DFT results

Formula & Symmetry & Case & Method & Remark & Result \\
\hline
PtAg$_{2}$ & P$\bar{3}$m1 & (10$\bar{1}$1) slab, thickness t = 9.2 Å & r2SCAN+SOC & - & work function 4.59 eV \\
NiAs-type magnesium telluride & P6$_{3}$/mmc & (11$\bar{2}$0) slab, thickness t = 8.4 Å & GGA-PBEsol & - & ionization potential 5.78 eV \\
LuB$_{2}$C & Pbam & (0 1 0) slab, thickness t = 13.5 Å & HSE & - & density of states within about 0.2 eV of the Fermi level 0.167 states/eV per atom \\
HfAu2Zn & - & (110) film, about 9 Å thick, with Sc for the outermost Hf & HSE & doubtful & density of states within about 0.2 eV of the Fermi level 0.453 states/eV per atom \\
Mo$_{3}$S$_{4}$Te$_{2}$ & Cm & - & vdW-DF2 & - & calculated band gap 0.62 eV \\
TiWCo$_{3}$Pt$_{3}$ & P$\bar{4}$m2 & - & GGA-PBEsol & - & net magnetic moment 0.35 μB per atom \\
Fe$_{3}$Pd$_{4}$Ni & I4/mmm & - & HISS & - & net magnetic moment 1.52 μB per atom \\
BaPtIn$_{3}$ & P4/nmm & (1 0 0) slab, thickness t = 4.8 Å & r²SCAN & - & surface energy 0.69 J/m² \\
Sr$_{3}$Pd$_{4}$Bi$_{2}$Sb$_{2}$ & P$\bar{3}$m1 & neutral Vac$_{Pd}$ (3-fold site), 44-site supercell & r²SCAN & - & density of states within about 0.4 eV of the Fermi level 0.326 states/eV per atom \\
ordered GaAs$_{0.875}$Sb$_{0.125}$ & Pm & neutral Vac$_{As}$ (site 4 of 7), 32-atom supercell, referenced to the pure elements & r²SCAN & - & formation energy 3.47 eV \\
Cu$_{3}$TaSSe$_{3}$ & R3m & - & GGA-PBEsol & - & elastic constant C33 64.58 GPa; elastic constant C44 29.84 GPa; Poisson's ratio (Hill average) 0.242; longitudinal speed of sound in a polycrystal 3.478 km/s; transverse speed of sound in a polycrystal 2.029 km/s; elastic Debye temperature 241.1 K \\
TaRuRh$_{2}$ & P4/mmm & Pt$_{Ru}$, substitution level 1/8 & r²SCAN & - & substitution energy -1.07 eV \\
TaPd & P4/mmm & (1 1 0) slab, thickness t = 5.9 Å & AM05 & doubtful: it includes the strain energy of another functional's geometry & surface energy 2.66 J/m² \\
Sc2Rh5P2 & P4/mmm & neutral B interstitial, 36-atom cell & optB88-vdW & - & density of states within about 0.4 eV of the Fermi level 0.490 states/eV per atom \\
HfGa$_{2}$Al$_{3}$ & P$\bar{4}$m2 & - & r²SCAN & - & lattice constant a 4.028 Å; lattice constant c 6.578 Å; density 6.205 g/cm³; mean distance to the nearest neighbour 2.619 Å; mean distance from Hf to its 12 nearest neighbours 2.856 Å \\
HfZr2TiN4 & P4mm & W substituting for Zr (site 1 of 2), 1 in 8 & mBEEF & - & density of states within about 0.4 eV of the Fermi level 0.363 states/eV per atom \\